ScPd₅ [Cmmm]
functional: r2SCAN
shear modulus: 59.7 GPa
Young's modulus: 160 GPa
Poisson ratio: 0.34
density: 10.4 g/cm³
hydrostatic bulk modulus: 167 GPa
universal anisotropy index: 1.2

Y4Pd2Zn [R-3m]
functional: r2SCAN
shear modulus: 24.4 GPa
Young's modulus: 65.6 GPa
Poisson ratio: 0.34
density: 6.19 g/cm³
hydrostatic bulk modulus: 70.0 GPa
universal anisotropy index: 0.81

V3Zn2C [P4132]
functional: r2SCAN
shear modulus: 125 GPa
Young's modulus: 310 GPa
Poisson ratio: 0.24
density: 6.88 g/cm³
hydrostatic bulk modulus: 198 GPa
universal anisotropy index: 0.07

NbMnPd₂ [P4/mmm]
functional: r2SCAN
shear modulus: 81.4 GPa
Young's modulus: 209 GPa
Poisson ratio: 0.29
density: 9.85 g/cm³
hydrostatic bulk modulus: 161 GPa
universal anisotropy index: 0.80